Computed values

Task: estimate the AMSET without the carriers' screening of phonons (r2SCAN's bands fitted to HSE06's, with spin-orbit coupling) result for HgCd$_{2}$Te$_{3}$ [Cmc2$_{1}$] (temperature: 600, bands: hse06, carriers: holes, doping: 19).
Answer: Seebeck coefficient with 10¹⁹ holes per cm³ at 600 K by AMSET 368 μV/K, peak power factor with holes at 600 K by AMSET 11.1 μW/(cm K²), peak power factor with holes at 600 K by AMSET along the best axis 11.4 μW/(cm K²), ratio of the best axis's peak power factor with holes at 600 K by AMSET to the worst axis's at that doping 1.1 and peak figure of merit with holes at 600 K for an assumed lattice 0.43

Q: What does AMSET without the carriers' screening of phonons (r2SCAN's bands fitted to HSE06's, with spin-orbit coupling) give for CaSb$_{2}$Te$_{4}$ [R$\bar{3}$m] (temperature: 600, bands: hse06, carriers: holes, doping: 19)?
A: The Seebeck coefficient with 10¹⁹ holes per cm³ at 600 K by AMSET is 283 μV/K, the peak power factor with holes at 600 K by AMSET is 4.1 μW/(cm K²), the peak power factor with holes at 600 K by AMSET along the best axis is 5.6 μW/(cm K²), the ratio of the best axis's peak power factor with holes at 600 K by AMSET to the worst axis's at that doping is 5.2 and the peak figure of merit with holes at 600 K for an assumed lattice is 0.21.

Task: estimate the AMSET without the carriers' screening of phonons (r2SCAN's bands fitted to HSE06's, with spin-orbit coupling) result for LiHfZrIr$_{2}$CuSn$_{2}$ [R3m] (temperature: 600, bands: hse06, carriers: holes, doping: 19).
Answer: Seebeck coefficient with 10¹⁹ holes per cm³ at 600 K by AMSET 566 μV/K, peak power factor with holes at 600 K by AMSET 88.6 μW/(cm K²), peak power factor with holes at 600 K by AMSET along the best axis 100.1 μW/(cm K²), ratio of the best axis's peak power factor with holes at 600 K by AMSET to the worst axis's at that doping 1.2 and peak figure of merit with holes at 600 K for an assumed lattice 2.07

Task: estimate the AMSET without the carriers' screening of phonons (r2SCAN's bands fitted to HSE06's, with spin-orbit coupling) result for ScSbTe$_{3}$ [C2/c] (temperature: 600, bands: hse06, carriers: holes, doping: 19).
Answer: Seebeck coefficient with 10¹⁹ holes per cm³ at 600 K by AMSET 438 μV/K, peak power factor with holes at 600 K by AMSET 10.6 μW/(cm K²), peak power factor with holes at 600 K by AMSET along the best axis 14.6 μW/(cm K²), ratio of the best axis's peak power factor with holes at 600 K by AMSET to the worst axis's at that doping 2.3 and peak figure of merit with holes at 600 K for an assumed lattice 0.46

Q: What does AMSET without the carriers' screening of phonons (r2SCAN's bands fitted to HSE06's, with spin-orbit coupling) give for Bi$_{2}$Nb$_{3}$Te$_{5}$ [I$\bar{4}$3m] (temperature: 600, bands: hse06, carriers: holes, doping: 19)?
A: The Seebeck coefficient with 10¹⁹ holes per cm³ at 600 K by AMSET is 460 μV/K, the peak power factor with holes at 600 K by AMSET is 86.3 μW/(cm K²), the peak power factor with holes at 600 K by AMSET along the best axis is 86.3 μW/(cm K²), the ratio of the best axis's peak power factor with holes at 600 K by AMSET to the worst axis's at that doping is 1.0 and the peak figure of merit with holes at 600 K for an assumed lattice is 2.15.

Task: estimate the AMSET without the carriers' screening of phonons (r2SCAN's bands fitted to HSE06's, with spin-orbit coupling) result for SbSiTe3 [R-3] (temperature: 600, bands: hse06, carriers: holes, doping: 19).
Answer: Seebeck coefficient with 10¹⁹ holes per cm³ at 600 K by AMSET 444 μV/K, peak power factor with holes at 600 K by AMSET 18.0 μW/(cm K²), peak power factor with holes at 600 K by AMSET along the best axis 22.0 μW/(cm K²), ratio of the best axis's peak power factor with holes at 600 K by AMSET to the worst axis's at that doping 2.6 and peak figure of merit with holes at 600 K for an assumed lattice 0.72

Q: What does AMSET without the carriers' screening of phonons (r2SCAN's bands fitted to HSE06's, with spin-orbit coupling) give for ordered HgAs$_{0.5}$P$_{1.5}$ [Pc] (temperature: 600, bands: hse06, carriers: holes, doping: 19)?
A: The Seebeck coefficient with 10¹⁹ holes per cm³ at 600 K by AMSET is 444 μV/K, the peak power factor with holes at 600 K by AMSET is 29.3 μW/(cm K²), the peak power factor with holes at 600 K by AMSET along the best axis is 39.0 μW/(cm K²), the ratio of the best axis's peak power factor with holes at 600 K by AMSET to the worst axis's at that doping is 1.7 and the peak figure of merit with holes at 600 K for an assumed lattice is 1.11.

Q: What does AMSET without the carriers' screening of phonons (r2SCAN's bands fitted to HSE06's, with spin-orbit coupling) give for Hg$_{2}$Ni$_{3}$O$_{8}$ [C2/m] (temperature: 600, bands: hse06, carriers: holes, doping: 19)?
A: The Seebeck coefficient with 10¹⁹ holes per cm³ at 600 K by AMSET is 546 μV/K, the peak power factor with holes at 600 K by AMSET is 8.7 μW/(cm K²), the peak power factor with holes at 600 K by AMSET along the best axis is 13.1 μW/(cm K²), the ratio of the best axis's peak power factor with holes at 600 K by AMSET to the worst axis's at that doping is 8.3 and the peak figure of merit with holes at 600 K for an assumed lattice is 0.43.

Q: What does AMSET without the carriers' screening of phonons (r2SCAN's bands fitted to HSE06's, with spin-orbit coupling) give for Li$_{2}$CuSb [F$\bar{4}$3m] (temperature: 600, bands: hse06, carriers: holes, doping: 19)?
A: The Seebeck coefficient with 10¹⁹ holes per cm³ at 600 K by AMSET is 286 μV/K, the peak power factor with holes at 600 K by AMSET is 37.0 μW/(cm K²), the peak power factor with holes at 600 K by AMSET along the best axis is 37.0 μW/(cm K²), the ratio of the best axis's peak power factor with holes at 600 K by AMSET to the worst axis's at that doping is 1.0 and the peak figure of merit with holes at 600 K for an assumed lattice is 0.88.

Task: estimate the AMSET without the carriers' screening of phonons (r2SCAN's bands fitted to HSE06's, with spin-orbit coupling) result for Cu$_{3}$TaTe$_{4}$ [P$\bar{4}$3m] (temperature: 600, bands: hse06, carriers: holes, doping: 19).
Answer: Seebeck coefficient with 10¹⁹ holes per cm³ at 600 K by AMSET 375 μV/K

Q: What does AMSET without the carriers' screening of phonons (r2SCAN's bands fitted to HSE06's, with spin-orbit coupling) give for Ba4As2Se [I-42d] (temperature: 600, bands: hse06, carriers: holes, doping: 19)?
A: The Seebeck coefficient with 10¹⁹ holes per cm³ at 600 K by AMSET is 413 μV/K, the peak power factor with holes at 600 K by AMSET is 3.0 μW/(cm K²), the peak power factor with holes at 600 K by AMSET along the best axis is 3.0 μW/(cm K²), the ratio of the best axis's peak power factor with holes at 600 K by AMSET to the worst axis's at that doping is 1.0 and the peak figure of merit with holes at 600 K for an assumed lattice is 0.17.

Task: estimate the AMSET without the carriers' screening of phonons (r2SCAN's bands fitted to HSE06's, with spin-orbit coupling) result for Ag$_{2}$ZnSiTe$_{4}$ [I$\bar{4}$2m] (temperature: 600, bands: hse06, carriers: holes, doping: 19).
Answer: Seebeck coefficient with 10¹⁹ holes per cm³ at 600 K by AMSET 315 μV/K, peak power factor with holes at 600 K by AMSET 14.7 μW/(cm K²), peak power factor with holes at 600 K by AMSET along the best axis 16.4 μW/(cm K²), ratio of the best axis's peak power factor with holes at 600 K by AMSET to the worst axis's at that doping 1.5 and peak figure of merit with holes at 600 K for an assumed lattice 0.50

Task: estimate the AMSET without the carriers' screening of phonons (r2SCAN's bands fitted to HSE06's, with spin-orbit coupling) result for TaCoSi [F$\bar{4}$3m] (temperature: 600, bands: hse06, carriers: holes, doping: 19).
Answer: Seebeck coefficient with 10¹⁹ holes per cm³ at 600 K by AMSET 469 μV/K, peak power factor with holes at 600 K by AMSET 70.1 μW/(cm K²), peak power factor with holes at 600 K by AMSET along the best axis 70.1 μW/(cm K²), ratio of the best axis's peak power factor with holes at 600 K by AMSET to the worst axis's at that doping 1.0 and peak figure of merit with holes at 600 K for an assumed lattice 1.49

Q: What does AMSET without the carriers' screening of phonons (r2SCAN's bands fitted to HSE06's, with spin-orbit coupling) give for tetragonal AgInS$_{2}$ (temperature: 600, bands: hse06, carriers: holes, doping: 19)?
A: The Seebeck coefficient with 10¹⁹ holes per cm³ at 600 K by AMSET is 435 μV/K, the peak power factor with holes at 600 K by AMSET is 11.5 μW/(cm K²), the peak power factor with holes at 600 K by AMSET along the best axis is 11.8 μW/(cm K²), the ratio of the best axis's peak power factor with holes at 600 K by AMSET to the worst axis's at that doping is 1.0 and the peak figure of merit with holes at 600 K for an assumed lattice is 0.44.

Task: estimate the AMSET without the carriers' screening of phonons (r2SCAN's bands fitted to HSE06's, with spin-orbit coupling) result for TlRh$_{5}$S$_{8}$ [C2/m] (temperature: 600, bands: hse06, carriers: holes, doping: 19).
Answer: Seebeck coefficient with 10¹⁹ holes per cm³ at 600 K by AMSET 485 μV/K, peak power factor with holes at 600 K by AMSET 12.5 μW/(cm K²), peak power factor with holes at 600 K by AMSET along the best axis 16.2 μW/(cm K²), ratio of the best axis's peak power factor with holes at 600 K by AMSET to the worst axis's at that doping 1.6 and peak figure of merit with holes at 600 K for an assumed lattice 0.61

Task: estimate the AMSET without the carriers' screening of phonons (r2SCAN's bands fitted to HSE06's, with spin-orbit coupling) result for CsCuO [Cmcm] (temperature: 600, bands: hse06, carriers: holes, doping: 19).
Answer: Seebeck coefficient with 10¹⁹ holes per cm³ at 600 K by AMSET 506 μV/K, peak power factor with holes at 600 K by AMSET 5.6 μW/(cm K²), peak power factor with holes at 600 K by AMSET along the best axis 16.9 μW/(cm K²), ratio of the best axis's peak power factor with holes at 600 K by AMSET to the worst axis's at that doping 917.3 and peak figure of merit with holes at 600 K for an assumed lattice 0.26